Simulation summary

HSE06 hybrid DFT run on an N vacancy near the interface of amorphous Al2O3 on amorphous Si3N4, 1.8 Å into the amorphous Si3N4 from interface 2, at a site bonded to 3 Si (remark: one site in one model) finished: net spin moment (charge state +1) = 0.00 μB, shortest distance across the vacancy, Si-Si (charge state +1) = 2.42 Å
r2SCAN+rVV10 run on Co(0001) with 4.8×10¹⁴ Cl/cm² on its terrace, etch step *CoCl + *Cl → CoCl2(g) (the Co is an adatom, and takes Cl from the terrace), simulation cell with a 0.84 nm² cross-section parallel to the surface (remark: not checked against measurements; a lower path may exist; the saddle may be that of another motion) finished: activation barrier = 0.26 eV, reverse barrier (from the adsorbed products) = 0.23 eV
r2SCAN meta-GGA run on a-InGaZnO (In:Ga:Zn = 3:2:1), Ga atom (bonded to 4 O; 3.25 Å from the defect) at an O vacancy (charge +2; the missing O was bonded to 1 In, 2 Ga and 1 Zn; nearest metals In at 2.3 Å, Zn at 2.4 Å, Ga at 2.6 Å, Ga at 2.7 Å and Ga at 3.1 Å) (remark: not checked against measurements; a learned potential made the glass; without the cell's charged background, about 0.2 eV higher per unit of positive charge; with the core hole its sign may differ) finished: initial-state Ga 1s binding-energy shift (relative to its element's mean in the defect-free film) = 0.01 eV, initial-state Ga 1s binding-energy shift (relative to the same atom without the defect) = -0.03 eV
r2SCAN meta-GGA run on TaB₂ (tantalum diboride) [P6/mmm], F bound to the B vacancy, nearest neighbors of F: 1 B (remark: the real crystal is probably full of vacancies, unlike this ideal one; rough, from a coarse k-mesh) finished: relaxation volume = 7.9 Å³
r2SCAN ΔSCF on r2SCAN+rVV10 geometries run on bare W(110), N atom (in C2H5N; bonded to 2 C, and to 2 W of the surface) of the adsorbed product of the step NMe2* → MeN=CH2* + H* (earlier: NMe2 is adsorbed alone), coverage 0.88 per nm² (remark: its lab check passed, but had no case like this; the product may have lower forms) finished: core-level N 1s binding energy (from the Fermi level, calibrated to one measured line) = 398.58 eV
rev-vdW-DF2//r2SCAN+rVV10 run on low-quartz SiO₂ (0001) surface covered with geminal silanols at 9.7 OH groups per nm², etch step (*O)2SiF2 + HCl(g) + NH3(g) → (*O)SiClF2 + *OH + NH3(g) (HCl breaking the Si-O back bond, with NH3 as the proton's relay), computational cell spanning 1.44 nm² in the surface plane (remark: r2SCAN+rVV10 missed its lab check on barriers; a higher saddle may lie on the way; the saddle covers only a later part of the step) finished: transition-state energy (relative to the separated reactants) = 0.29 eV
r2SCAN meta-GGA run on ordered ZnSe₀.₂₅S₀.₇₅ [P4̄3m], interstitial As atom (Asᵢ), ordered alloy finished: Bader charge of the As atom (defect charge +1) = 0.22 e, Bader charge of the As atom (defect charge 0) = -0.05 e, Bader charge of the As atom (defect charge -1) = -0.37 e
PBEsol at r2SCAN's lattice run on zinc-blende SiGe [F-43m], P on Ge's site, an ordered alloy, charge +1, Td symmetry, local vibrational mode: the 2nd highest of 2, degenerate, in a phonon gap (remark: its lab check passed, but had no case like this) finished: harmonic wavenumber (64-site cell, one k-point) = 243 cm-1